Simulation summary

Within vdW-DF2, a (001) slab of MgSc6Ir5 (No. 71) (20.6 Å slab) is found to have an electronic density of states near the Fermi level (within about 0.2 eV) of 0.601 states/eV per atom.

A (100) slab of Hf2PdGe2 (No. 127) (9.8 Å slab) was studied in HSE12, where its electronic density of states near the Fermi level (within about 0.2 eV) equals 0.399 states/eV per atom.

Within vdW-DF2, a (11-20) slab of La3Pd2Ag (No. 167) (7.7 Å slab) (remark: doubtful: the cells may differ in a second way, such as a distortion that only some of them made, so their differences needn't come from the stated change) is found to have an electronic density of states near the Fermi level (within about 0.2 eV) of 1.125 states/eV per atom.

CoPtNi2Al4 (P4mm) was studied in DFT-r2SCAN, where its electronic density of states near the Fermi level (within about 0.2 eV) equals 0.377 states/eV per atom, its spin polarization P close to the Fermi level equals 4.93 % and its maximum spin magnetic moment on a single atom equals 0.823 μ_B.

Within DFT-r2SCAN, a (10-10) slab of HfZr2C3 (approx. thickness: 11 Å, orientation: {211} (parent cubic basis), substitution: B for outermost C) is found to have an electronic density of states near the Fermi level (within about 0.2 eV) of 0.235 states/eV per atom.

Within r2SCAN+D3(BJ)+SOC, the (010) surface of Ta3Mo (P21/m) (9.2 Å film) is found to have an electronic density of states near the Fermi level (within about 0.2 eV) of 0.915 states/eV per atom.

Within DFT-HSE06, a (11-20) slab of ZrV3C4 (No. 166) (6.0 Å slab) is found to have an electronic density of states near the Fermi level (within about 0.2 eV) of 0.325 states/eV per atom.

Within N12, the (10-11) surface of Ca4S3 (R-3m) (10.2 Å film) is found to have an electronic density of states near the Fermi level (within about 0.2 eV) of 0.367 states/eV per atom.